DFT results

compound; symmetry; method; result
Ta5Rh; No. 123; HSE12; "elastic tensor component C33 315.1 GPa; elastic tensor component C44 93.22 GPa; Poisson's ratio (Voigt–Reuss–Hill average) 0.356; longitudinal sound velocity vl (polycrystalline) 4.479 km/s; transverse acoustic velocity vT in polycrystalline form 2.119 km/s; ΘD (elastic) 274.8 K"
NbNi2; No. 71; PET-OMat-S (machine-learned potential); formation energy from the elements -0.23 eV/atom
RhNiCu; No. 156; r2SCAN; theoretical bandgap 0.00 eV
K2PbSeSO8; No. 160; PBEsol; "hole effective mass mh* harmonically averaged over directions 2.918 mₑ; highest Γ-point phonon frequency of the simulation cell 1098 1/cm"